Computed values

- reaction of surface-bound Mo(NH)Cl₃ with one hydrogen adatom that leaves Mo(NH)Cl₂ and HCl adsorbed on the Mo/N-terminated (001) face of beta-phase Mo₂N: harmonic transition-state theory on RPBE//rev-vdW-DF2 (remark: the program warned about an electronic state; the saddle is mainly another motion than the bond's breaking) 200 °C forward rate constant per site at unit coverages, log10(k/s⁻¹) -12.2, 300 °C forward rate constant per site at unit coverages, log10(k/s⁻¹) -7.5, 400 °C forward rate constant per site at unit coverages, log10(k/s⁻¹) -4.2, log10(k_rev/s⁻¹) at 300 °C, per site at unit coverages 8.2
- cleavage of the acetylacetonate ligand from adsorbed AlH(acac) on Al/Sc-terminated Al₃Sc(111) (both fragments remaining adsorbed), acac: acetylacetonate: harmonic transition-state theory on RPBE//rev-vdW-DF2 (remark: DFT didn't follow the whole path) log10 k_f(200 °C) in s⁻¹ -3.9, log10 k_f(300 °C) in s⁻¹ -1.3, log10 k_f(400 °C) in s⁻¹ 0.6, log10(k_rev/s⁻¹) at 300 °C, per site at unit coverages 3.6
- surface reaction CH₄_ads → CH₃_ads + H_ads on Ir(111) with 7.8 × 10¹⁴ cm⁻² of preadsorbed CH, slab cell with a surface area of 1.03 nm²: harmonic transition-state theory on RPBE//rev-vdW-DF2 log10 k_f(200 °C) in s⁻¹ -6.0, log10 k_f(300 °C) in s⁻¹ -3.3, log10 k_f(400 °C) in s⁻¹ -1.3, log10(k_rev/s⁻¹) at 300 °C, per site at unit coverages 7.1, log10 of the probability of reaction per impinging gas molecule at 300 °C, provided the layer does not block it -16.5
- the reaction RuCl4* + Zn* → RuCl3* + ZnCl* on Ru(0001): harmonic transition-state theory on RPBE//rev-vdW-DF2 (remark: the saddle is only one stage's, and another may be higher; a lower path, on which other bonds change too, may exist; DFT didn't follow the whole path) 200 °C forward rate constant per site at unit coverages, log10(k/s⁻¹) 9.8, 300 °C forward rate constant per site at unit coverages, log10(k/s⁻¹) 10.5, 400 °C forward rate constant per site at unit coverages, log10(k/s⁻¹) 11.0, log10(k_rev/s⁻¹) at 300 °C, per site at unit coverages 8.3
- reaction Mo(EtCp)2* + O* → Mo(cyclo[C(CHCH3)CHCHCHCH])(EtCp)* + OH* on Mo(110): harmonic transition-state theory on optB88-vdW//rev-vdW-DF2 (remark: the same calculation in rev-vdW-DF2 missed its lab check on barriers; the barrier may be too low, as DFT didn't follow the whole path) 200 °C forward rate constant per site at unit coverages, log10(k/s⁻¹) -8.5, 300 °C forward rate constant per site at unit coverages, log10(k/s⁻¹) -4.9, 400 °C forward rate constant per site at unit coverages, log10(k/s⁻¹) -2.4, log10(k_rev/s⁻¹) at 300 °C, per site at unit coverages 0.7
- I loss from SiClI₃* to give SiClI₂* and I* on the Si-terminated (10-11) facet of hexagonal-phase MoSi₂: harmonic transition-state theory on rev-vdW-DF2 (remark: this method missed its lab check on barriers; the saddle has no imaginary mode on a rigid slab) log10 k_f(200 °C) in s⁻¹ 9.7, log10 k_f(300 °C) in s⁻¹ 10.2, log10 k_f(400 °C) in s⁻¹ 10.6, log10 of the reactive sticking coefficient at 300 °C -1.4
- conversion of surface-bound Al(CH₃)₂ and RhCl(CO)₂ into surface-bound Al(CH₃)₂Cl and Rh(CO)₂ on Rh(111): harmonic transition-state theory on r2SCAN+rVV10//rev-vdW-DF2 (remark: the same calculation in rev-vdW-DF2 missed its lab check on barriers; the slab's lower magnetic state isn't used) 200 °C forward rate constant per site at unit coverages, log10(k/s⁻¹) 7.5, 300 °C forward rate constant per site at unit coverages, log10(k/s⁻¹) 8.5, 400 °C forward rate constant per site at unit coverages, log10(k/s⁻¹) 9.1, log10(k_rev/s⁻¹) at 300 °C, per site at unit coverages 8.9
- the reaction AlF2I* → AlFI* + F* on Al-terminated γ-TiAl(110): harmonic transition-state theory on r2SCAN+rVV10//rev-vdW-DF2 (remark: the same calculation in rev-vdW-DF2 missed its lab check on barriers; the slab's lower magnetic state isn't used) log10 k_f(200 °C) in s⁻¹ 5.0, log10 k_f(300 °C) in s⁻¹ 6.4, log10 k_f(400 °C) in s⁻¹ 7.4, log10(k_rev/s⁻¹) at 300 °C, per site at unit coverages 10.4, log10 of the reactive sticking coefficient at 300 °C 0.0
- reaction Ti(cyclo[CCHCHCHCH])* → Ti* + cyclo[CCHCHCHCH]* on Si-terminated C54-TiSi2(111) precovered with 2.2 Ti(Cp) per nm², slab cell with a surface area of 1.82 nm²: harmonic transition-state theory on r2SCAN+rVV10//rev-vdW-DF2 (remark: the same calculation in rev-vdW-DF2 missed its lab check on clean surfaces' barriers; only an estimate, as no saddle converged) log10 k_f(200 °C) in s⁻¹ -6.7, log10 k_f(300 °C) in s⁻¹ -3.2, log10 k_f(400 °C) in s⁻¹ -0.7
- reaction Ru(dmbd)(CO)* → Ru(dmbd)* + CO* on Ru/Si-terminated CsCl-type RuSi(110), dmbd: 2,3-dimethylbutadiene: harmonic transition-state theory on r2SCAN+rVV10//rev-vdW-DF2 (remark: the same calculation in rev-vdW-DF2 missed its lab check on barriers) log10 k_f(200 °C) in s⁻¹ 6.0, log10 k_f(300 °C) in s⁻¹ 7.1, log10 k_f(400 °C) in s⁻¹ 8.0, log10(k_rev/s⁻¹) at 300 °C, per site at unit coverages 7.4
- decomposition of adsorbed Ti(NH₃)Br₂ to adsorbed TiBr₂ and adsorbed NH₃ on N/Ti-terminated TiN(100): harmonic transition-state theory on optB88-vdW//rev-vdW-DF2 (remark: the same calculation in rev-vdW-DF2 missed its lab check on barriers) log10 k_f(200 °C) in s⁻¹ 10.2, log10 k_f(300 °C) in s⁻¹ 10.6, log10 k_f(400 °C) in s⁻¹ 10.9, log10(k_rev/s⁻¹) at 300 °C, per site at unit coverages 10.6